crystal & symmetry & system & method & density of states N(E) averaged over approximately E$_{F}$ ± 0.4 eV [states/eV per atom] \\
\hline
α-Sn & - & substitutional Nb (Nb$_{Sn}$), 6.25% Nb doping & optB88-vdW & 0.440 \\
Al$_{2}$Ta & Pnma, no. 62 & - & HSE & 0.317 \\
YB$_{4}$ & P4/mbm, no. 127 & substitutional Br impurity at the B site (Br$_{B}$) (site 2 of 3), 6.25% Br doping & r²SCAN & 0.207 \\
Zr$_{2}$HfSe$_{3}$Te$_{3}$ & P3m1, no. 156 & - & HSE06+D3(BJ) & 0.171 \\